{"compound": "Ru(0001), with a quarter layer of O in hcp hollows (2×2)", "system": "surface Ru atom (bonded to O and 9 Ru, and to Ru of the adsorbate; 1.2 Å below the adsorbate-free surface's top heavy atom; one of 2 alike) beside reacted (benzene)(1,3-cyclohexadiene)ruthenium (split into C6H8Ru (on O and Ru) and C6H6 (with no bond to the surface)), coverage 0.99 per nm²", "method": "r²SCAN ΔSCF on r²SCAN+rVV10 geometries", "remark": "its lab check passed, but had no case like this; other products may be lower", "binding energy of the Ru 3d5/2 photoemission line (zero at the Fermi level, calibrated using one measured line) [eV]": 280.12, "Ru 3d5/2 binding energy shift relative to the substrate peak [eV]": 0.12, "initial-state contribution to the Ru 3d5/2 core-level shift relative to the substrate peak [eV]": 0.12, "Ru 3d5/2 core-level shift from the substrate line (final-state part only) [eV]": 0.00}